With PBE+D3(BJ), we obtain for a sheet of NbS2 (two layers, turned 180°, S over Nb) a density of states within about 0.2 eV of the Fermi level of 0.851 states/eV per atom and a binding energy of the two layers of 0.501 J/m².

With r2SCAN+D3(BJ), we obtain for a freestanding sheet of IrO2 (bilayer, 180° twist, O above subsurface O) a density of states within about 0.2 eV of the Fermi level of 0.841 states/eV per atom and a binding energy of the two layers of 0.378 J/m².

Calculations on a sheet of TaS2 (two layers, parallel, S over Ta) with PBE yield a density of states within about 0.2 eV of the Fermi level of 0.734 states/eV per atom.

With LDA, we obtain for a freestanding sheet of HfSTe (double layer, interlayer rotation 180°, Te at the Hf top site) a density of states within about 0.2 eV of the Fermi level of 0.260 states/eV per atom and a binding energy of the two layers of 0.169 J/m².

With PBE, we obtain for a sheet of VTeSe (two layers, turned 180°, Se over V) (remark: doubtful) a density of states within about 0.2 eV of the Fermi level of 0.354 states/eV per atom and a spin polarisation near the Fermi level of -23.75 %.

Calculations on a sheet of CrPI (two layers, turned 180°, P over Cr) with rev-vdW-DF2 yield a density of states within about 0.2 eV of the Fermi level of 0.607 states/eV per atom, a spin polarisation near the Fermi level of 98.37 %, a largest spin moment on one atom of 2.365 μB and a binding energy of the two layers of 0.463 J/m².

Calculations on a freestanding sheet of TiSe2 (parallel-stacked bilayer with Se directly above non-interfacial Se) with optB88-vdW yield a density of states within about 0.2 eV of the Fermi level of 0.282 states/eV per atom.

Calculations on a freestanding sheet of MnS2 (parallel-stacked bilayer, S on top of Mn) with LDA yield a density of states within about 0.2 eV of the Fermi level of 0.523 states/eV per atom, a spin polarisation near the Fermi level of -17.65 % and a largest spin moment on one atom of 2.602 μB.

With PBE+D3(BJ), we obtain for a freestanding sheet of VS2 (two monolayers in the same orientation, sulfur above sulfur) a density of states within about 0.2 eV of the Fermi level of 0.699 states/eV per atom and a binding energy of the two layers of 0.401 J/m².

Calculations on a freestanding sheet of FeBr2 (parallel-stacked bilayer, Br on top of Fe) with PBE yield a density of states within about 0.2 eV of the Fermi level of 0.864 states/eV per atom, a spin polarisation near the Fermi level of -100 % and a largest spin moment on one atom of 3.385 μB.

Calculations on a sheet of VTe2 (two layers, turned 180°, Te over a deeper Te) with LDA yield a density of states within about 0.2 eV of the Fermi level of 0.877 states/eV per atom and a largest spin moment on one atom of 0.043 μB.

With r²SCAN, we obtain for a freestanding sheet of TaSSe a density of states within about 0.2 eV of the Fermi level of 0.768 states/eV per atom.

Calculations on a freestanding sheet of ZrTe2 (parallel-stacked bilayer with Te directly above non-interfacial Te) with rev-vdW-DF2 yield a density of states within about 0.2 eV of the Fermi level of 0.313 states/eV per atom.

Calculations on a freestanding sheet of In2Te3 (parallel-stacked bilayer with Te directly above non-interfacial Te) with r2SCAN+D3(BJ) yield a density of states within about 0.2 eV of the Fermi level of 0.284 states/eV per atom.

With LDA, we obtain for a freestanding sheet of SnSeTe (parallel-stacked bilayer, Te on top of Se) a density of states within about 0.2 eV of the Fermi level of 0.425 states/eV per atom.

With LDA (VWN), we obtain for a sheet of VSSe (two layers, parallel, Se over S) a density of states within about 0.2 eV of the Fermi level of 0.845 states/eV per atom and a largest spin moment on one atom of 0.000 μB.